Computed values

gaseous PClBr2⁺, doublet, cation of: dibromochlorophosphine by ωB97X-D3(BJ) → P-Cl distance 1.948 Å, P-Br distance (center to ligand) 2.108 Å, Br-P-Br angle 112 degrees, Br-P-Cl angle 111 degrees